Calculated properties

Calculations on Ir₃Fe₃Pd [Cmcm] (at 6 gigapascals) with r2SCAN yield an a-axis length of 3.831 Å, a cell parameter along the b axis of 25.11 Å, a c-axis length of 3.855 Å, a ρ of 15.23 g/cm³, an average nearest-neighbor distance of 2.557 Å and a minimum distance from Pd to its nearest neighbors of 2.566 Å.
With GFN1-xTB (tight binding), we obtain for BiGa₃N₄ [Pmm2] a softest optical mode frequency at q = 0 (negative if unstable) of 59.97 cm⁻¹.